Relaxed structures from a DFT study of the ligand transfer F* + BFCl2 → Cl* + BF2Cl, which hands Cl to a top Zn atom (originally bonded to 4 F and 1 O) on fluorinated wurtzite ZnO(10-10), with 11.9 F per nm²

They can include metastable forms and reference structures, such as a clean host or a free molecule. Learned potentials proposed many of the starting structures, and made any amorphous part.

A slab (BCl2F33O48Zn64), relaxed in r2SCAN+rVV10 with the first 72 atoms held:
148
Lattice="12.232 0 0 -5.4269 10.9622 0 0 0 30" pbc="T T F"
F 7.604 2.604 6
F 3.189 5.344 6
F -1.225 8.085 6
F 6.592 10.825 6
F 5.708 0.108 6.566
F 1.293 2.848 6.566
F 9.11 5.589 6.566
F 4.696 8.329 6.566
Zn 0.763 1.065 7.164
Zn 8.58 3.806 7.164
Zn 4.166 6.546 7.164
Zn -0.249 9.287 7.164
Zn 6.806 1.475 7.353
Zn 2.391 4.216 7.353
Zn -2.023 6.957 7.353
Zn 5.794 9.697 7.353
O 2.419 0.333 7.753
O 10.237 3.073 7.753
O 5.822 5.814 7.753
O 1.407 8.554 7.753
F 8.484 0.379 7.923
F 4.069 3.119 7.923
F -0.345 5.86 7.923
F 7.472 8.6 7.923
O 11.643 0.29 8.563
Zn 10.093 1.431 8.645
O 7.228 3.031 8.563
Zn 5.678 4.171 8.645
O 2.813 5.771 8.563
Zn 1.264 6.912 8.645
O -1.601 8.512 8.563
Zn -3.151 9.652 8.645
Zn 3.641 1.34 8.679
Zn -0.774 4.081 8.679
Zn 7.043 6.822 8.679
Zn 2.629 9.562 8.679
F 5.519 0.695 8.988
F 1.105 3.436 8.988
F 8.922 6.176 8.988
F 4.507 8.917 8.988
Zn 12.2 0.006 10.413
Zn 7.785 2.747 10.413
Zn 3.371 5.487 10.413
Zn -1.044 8.228 10.413
O 9.46 1.704 10.505
O 5.045 4.444 10.505
O 0.63 7.185 10.505
O -3.784 9.925 10.505
O 3.331 1.725 10.573
O -1.083 4.466 10.573
O 6.734 7.206 10.573
O 2.319 9.947 10.573
Zn 6.114 0.017 10.766
Zn 1.699 2.757 10.766
Zn -2.716 5.498 10.766
Zn 5.102 8.238 10.766
Zn 9.171 0.023 11.44
Zn 10.832 2.724 11.447
Zn 4.756 2.763 11.44
Zn 0.342 5.504 11.44
Zn 6.417 5.465 11.447
Zn -4.073 8.244 11.44
Zn 2.002 8.205 11.447
Zn -2.412 10.946 11.447
O 0.27 1.677 11.48
O 6.446 1.766 11.519
O 8.087 4.417 11.48
O 2.031 4.507 11.519
O -2.384 7.247 11.519
O 3.673 7.158 11.48
O -0.742 9.898 11.48
O 5.433 9.988 11.519
O 8.674 0.39 13.312
Zn 0.8 1.322 13.35
O 10.306 3.021 13.347
O 4.246 3.137 13.298
Zn 8.624 4.053 13.338
O 5.88 5.788 13.331
O -0.168 5.883 13.304
Zn 4.187 6.808 13.346
O 1.457 8.517 13.338
O 7.677 8.628 13.321
O 2.479 0.278 13.353
Zn 6.989 1.398 13.375
Zn 2.568 4.154 13.377
Zn -1.841 6.91 13.381
Zn -0.228 9.547 13.352
Zn 5.977 9.624 13.379
Zn 3.916 1.378 14.026
Zn -0.495 4.124 14.029
Zn 7.333 6.856 14.008
Zn 2.886 9.603 14.05
O 5.547 0.339 14.211
O 1.131 3.082 14.2
O 8.958 5.812 14.192
O 4.523 8.564 14.191
O 7.259 3.074 14.318
O 2.83 5.823 14.333
O 11.713 0.31 14.364
Zn 10.03 1.342 14.425
Zn 5.589 4.114 14.39
Zn 1.153 6.863 14.439
O -1.576 8.567 14.363
Zn -3.249 9.606 14.485
F 3.293 2.042 15.779
F -1.063 4.819 15.811
F 6.696 7.595 15.754
F 2.257 10.246 15.824
Zn 1.435 2.714 16.099
Zn 9.276 5.408 16.08
Zn 4.793 8.184 16.092
Zn 0.389 10.929 16.116
Zn 0.075 0.034 16.25
Zn 7.917 2.774 16.156
O 5.027 4.438 16.227
Zn 3.457 5.557 16.191
Zn -0.959 8.303 16.235
O 9.454 1.634 16.264
O 0.589 7.158 16.287
O -3.772 9.866 16.406
F 6.294 1.743 16.848
F -2.595 7.21 16.82
F 5.205 9.979 16.785
F 1.827 4.505 16.867
O 8.077 4.414 17.044
O 3.562 7.219 17.045
O 0.242 1.71 17.064
O -0.861 9.977 17.079
Zn 4.658 2.913 17.402
Zn 7.906 8.223 17.351
Zn 9.012 0.102 17.473
Zn 0.148 5.582 17.473
Zn 6.416 5.11 17.637
Zn 10.808 2.401 17.671
Zn 1.94 7.956 17.692
Zn -2.45 10.781 17.727
F 3.566 1.648 18.202
F -0.967 4.194 18.228
F 6.755 6.899 18.153
F 2.457 9.752 18.266
F 9.855 1.191 18.829
F 5.449 3.964 18.825
F 6.886 9.467 18.89
Cl 0.778 6.827 19.29
F -3.437 8.318 19.259
B -4.328 9.264 19.845
Cl -3.315 10.905 19.86
F 7.485 8.947 21.061

A slab (BCl2F33O48Zn64), relaxed in r2SCAN+rVV10 with the first 72 atoms held:
148
Lattice="12.232 0 0 -5.4269 10.9622 0 0 0 30" pbc="T T F"
F 7.604 2.604 6
F 3.189 5.344 6
F -1.225 8.085 6
F 6.592 10.825 6
F 5.708 0.108 6.566
F 1.293 2.848 6.566
F 9.11 5.589 6.566
F 4.696 8.329 6.566
Zn 0.763 1.065 7.164
Zn 8.58 3.806 7.164
Zn 4.166 6.546 7.164
Zn -0.249 9.287 7.164
Zn 6.806 1.475 7.353
Zn 2.391 4.216 7.353
Zn -2.023 6.957 7.353
Zn 5.794 9.697 7.353
O 2.419 0.333 7.753
O 10.237 3.073 7.753
O 5.822 5.814 7.753
O 1.407 8.554 7.753
F 8.484 0.379 7.923
F 4.069 3.119 7.923
F -0.345 5.86 7.923
F 7.472 8.6 7.923
O 11.643 0.29 8.563
Zn 10.093 1.431 8.645
O 7.228 3.031 8.563
Zn 5.678 4.171 8.645
O 2.813 5.771 8.563
Zn 1.264 6.912 8.645
O -1.601 8.512 8.563
Zn -3.151 9.652 8.645
Zn 3.641 1.34 8.679
Zn -0.774 4.081 8.679
Zn 7.043 6.822 8.679
Zn 2.629 9.562 8.679
F 5.519 0.695 8.988
F 1.105 3.436 8.988
F 8.922 6.176 8.988
F 4.507 8.917 8.988
Zn 12.2 0.006 10.413
Zn 7.785 2.747 10.413
Zn 3.371 5.487 10.413
Zn -1.044 8.228 10.413
O 9.46 1.704 10.505
O 5.045 4.444 10.505
O 0.63 7.185 10.505
O -3.784 9.925 10.505
O 3.331 1.725 10.573
O -1.083 4.466 10.573
O 6.734 7.206 10.573
O 2.319 9.947 10.573
Zn 6.114 0.017 10.766
Zn 1.699 2.757 10.766
Zn -2.716 5.498 10.766
Zn 5.102 8.238 10.766
Zn 9.171 0.023 11.44
Zn 10.832 2.724 11.447
Zn 4.756 2.763 11.44
Zn 0.342 5.504 11.44
Zn 6.417 5.465 11.447
Zn -4.073 8.244 11.44
Zn 2.002 8.205 11.447
Zn -2.412 10.946 11.447
O 0.27 1.677 11.48
O 6.446 1.766 11.519
O 8.087 4.417 11.48
O 2.031 4.507 11.519
O -2.384 7.247 11.519
O 3.673 7.158 11.48
O -0.742 9.898 11.48
O 5.433 9.988 11.519
O 2.487 0.281 13.347
O 8.66 0.399 13.294
Zn 0.807 1.318 13.342
O 10.3 3.049 13.34
O 4.241 3.134 13.307
Zn 8.603 4.063 13.344
O 5.874 5.772 13.34
O -0.139 5.891 13.322
Zn 4.187 6.798 13.345
O 7.67 8.611 13.311
Zn 6.977 1.411 13.379
Zn 2.564 4.159 13.381
Zn -1.836 6.889 13.378
O 1.466 8.5 13.352
Zn -0.212 9.547 13.352
Zn 5.991 9.625 13.367
Zn -0.492 4.13 14.034
Zn 7.31 6.857 14.037
Zn 2.915 9.594 14.004
Zn 3.914 1.38 14.05
O 5.546 0.341 14.21
O 1.128 3.075 14.2
O 8.944 5.821 14.184
O 4.546 8.558 14.186
O 11.67 0.335 14.318
O 7.247 3.08 14.333
O 2.829 5.827 14.345
Zn 9.999 1.372 14.395
Zn 5.567 4.114 14.434
O -1.526 8.532 14.371
Zn -3.211 9.567 14.431
Zn 1.161 6.869 14.494
F 3.32 2.061 15.825
F -1.1 4.919 15.777
F 6.709 7.518 15.819
F 2.301 10.26 15.759
Zn 1.433 2.69 16.096
Zn 9.212 5.447 16.086
Zn 4.837 8.177 16.078
Zn 0.437 10.924 16.11
Zn 0.083 0.029 16.157
O 9.434 1.67 16.238
Zn 7.885 2.814 16.19
Zn 3.436 5.547 16.209
O 4.986 4.408 16.276
Zn -0.933 8.27 16.258
O -3.801 9.862 16.262
O 0.665 7.153 16.426
F 1.766 4.511 16.789
F -2.625 7.252 16.782
F 5.25 9.957 16.844
F 6.272 1.748 16.87
O 7.991 4.475 17.041
O 3.607 7.219 17.05
O 0.266 1.658 17.062
O -0.801 9.956 17.056
Zn 9.013 0.125 17.399
Zn 0.046 5.54 17.45
Zn 4.601 2.834 17.475
Zn 7.982 8.323 17.472
Zn 10.818 2.319 17.649
Zn 6.344 5.193 17.662
Zn 2.007 8.015 17.695
Zn -2.461 10.661 17.664
F -1.065 4.114 18.152
F 2.357 9.889 18.172
F 3.488 1.483 18.258
F 6.862 6.978 18.259
F 9.868 1.124 18.814
F 5.407 3.962 18.825
F -3.417 9.434 18.819
Cl -0.9 6.941 19.246
F 1.175 5.267 19.303
Cl 1.96 7.702 20.028
B 0.698 6.286 20.134
F 0.454 5.933 21.385

A slab (BCl2F33O48Zn64), relaxed in r2SCAN+rVV10 with the first 72 atoms held:
148
Lattice="12.232 0 0 -5.4269 10.9622 0 0 0 30" pbc="T T F"
F 7.604 2.604 6
F 3.189 5.344 6
F -1.225 8.085 6
F 6.592 10.825 6
F 5.708 0.108 6.566
F 1.293 2.848 6.566
F 9.11 5.589 6.566
F 4.696 8.329 6.566
Zn 0.763 1.065 7.164
Zn 8.58 3.806 7.164
Zn 4.166 6.546 7.164
Zn -0.249 9.287 7.164
Zn 6.806 1.475 7.353
Zn 2.391 4.216 7.353
Zn -2.023 6.957 7.353
Zn 5.794 9.697 7.353
O 2.419 0.333 7.753
O 10.237 3.073 7.753
O 5.822 5.814 7.753
O 1.407 8.554 7.753
F 8.484 0.379 7.923
F 4.069 3.119 7.923
F -0.345 5.86 7.923
F 7.472 8.6 7.923
O 11.643 0.29 8.563
Zn 10.093 1.431 8.645
O 7.228 3.031 8.563
Zn 5.678 4.171 8.645
O 2.813 5.771 8.563
Zn 1.264 6.912 8.645
O -1.601 8.512 8.563
Zn -3.151 9.652 8.645
Zn 3.641 1.34 8.679
Zn -0.774 4.081 8.679
Zn 7.043 6.822 8.679
Zn 2.629 9.562 8.679
F 5.519 0.695 8.988
F 1.105 3.436 8.988
F 8.922 6.176 8.988
F 4.507 8.917 8.988
Zn 12.2 0.006 10.413
Zn 7.785 2.747 10.413
Zn 3.371 5.487 10.413
Zn -1.044 8.228 10.413
O 9.46 1.704 10.505
O 5.045 4.444 10.505
O 0.63 7.185 10.505
O -3.784 9.925 10.505
O 3.331 1.725 10.573
O -1.083 4.466 10.573
O 6.734 7.206 10.573
O 2.319 9.947 10.573
Zn 6.114 0.017 10.766
Zn 1.699 2.757 10.766
Zn -2.716 5.498 10.766
Zn 5.102 8.238 10.766
Zn 9.171 0.023 11.44
Zn 10.832 2.724 11.447
Zn 4.756 2.763 11.44
Zn 0.342 5.504 11.44
Zn 6.417 5.465 11.447
Zn -4.073 8.244 11.44
Zn 2.002 8.205 11.447
Zn -2.412 10.946 11.447
O 0.27 1.677 11.48
O 6.446 1.766 11.519
O 8.087 4.417 11.48
O 2.031 4.507 11.519
O -2.384 7.247 11.519
O 3.673 7.158 11.48
O -0.742 9.898 11.48
O 5.433 9.988 11.519
O 2.487 0.283 13.346
O 8.659 0.392 13.306
Zn 0.805 1.318 13.342
O 10.299 3.042 13.345
O 4.245 3.138 13.307
Zn 8.604 4.06 13.344
O 5.879 5.772 13.34
O -0.148 5.882 13.319
Zn 4.193 6.799 13.345
O 1.466 8.504 13.343
O 7.67 8.612 13.31
Zn 6.983 1.416 13.377
Zn 2.565 4.16 13.382
Zn -1.837 6.891 13.378
Zn -0.211 9.546 13.351
Zn 5.989 9.624 13.367
Zn 3.913 1.384 14.044
Zn -0.498 4.127 14.048
Zn 7.315 6.857 14.035
Zn 2.913 9.59 14.018
O 5.548 0.345 14.203
O 1.128 3.075 14.196
O 8.948 5.817 14.184
O 4.549 8.557 14.191
O 11.672 0.332 14.319
O 7.249 3.08 14.34
O 2.836 5.828 14.342
Zn 10.001 1.367 14.407
Zn 5.568 4.116 14.439
O -1.531 8.537 14.366
Zn -3.214 9.57 14.43
Zn 1.163 6.863 14.463
F 3.327 2.063 15.823
F -1.099 4.902 15.801
F 6.719 7.516 15.817
F 2.263 10.156 15.803
Zn 1.437 2.693 16.093
Zn 9.212 5.444 16.084
Zn 4.854 8.173 16.083
Zn 0.415 10.937 16.097
Zn 0.088 0.027 16.158
Zn 7.892 2.807 16.195
Zn 3.436 5.559 16.216
O 9.432 1.651 16.254
O 4.989 4.418 16.28
Zn -0.951 8.271 16.258
O -3.795 9.863 16.265
O 0.663 7.17 16.372
F 1.771 4.515 16.767
F -2.638 7.251 16.774
F 6.273 1.747 16.867
F 5.256 9.956 16.854
O 0.264 1.66 17.05
O 8.008 4.465 17.053
O 3.604 7.235 17.052
O -0.795 9.955 17.061
Zn 9.036 0.127 17.446
Zn 4.6 2.841 17.476
Zn 0.076 5.568 17.463
Zn 1.996 8.126 17.52
Zn 7.984 8.327 17.481
Zn 10.834 2.342 17.662
Zn 6.358 5.186 17.668
Zn -2.455 10.66 17.673
F -0.965 4.111 18.196
F 2.409 9.876 18.239
F 3.493 1.484 18.256
F 6.866 6.975 18.256
F 9.894 1.152 18.835
F 5.419 3.954 18.826
F -3.429 9.448 18.825
F 1.384 5.527 19.202
Cl -0.817 7.031 19.189
F 1.746 7.727 19.556
B 0.965 6.635 19.96
Cl 0.893 6.381 21.707
